Crystal & Case & Theory & Remark & Defect level (+2/+1) above the valence band edge of monolayer WSe$_2$ [eV] & Defect level (+1/-1) above the valence band edge of monolayer WSe$_2$ [eV] \\
\hline
V_W in the near-interface region of amorphous HfO$_2$ on a WSe$_2$ monolayer & 3.2 Å into the monolayer WSe2 from interface 1, at a site bonded to 6 Se & HISS & one site in one model; the carrier is trapped on other atoms nearby; the defect moves or rebonds away from this site; the same calculation in HSE06 missed its lab check & 0.23 & 0.67 \\